First-principles data

formula  space group  theory  remark  energy of mixing ΔE_mix (reference states: Ba4SbSe2Br and Pb4SbSe2Br, both in space group I4/mmm) [meV per atom]
orthorhombic BaPb3SbSe2Br  Immm, orthorhombic  r2SCAN+rVV10  doubtful: it includes the strain energy of another functional's geometry  15.61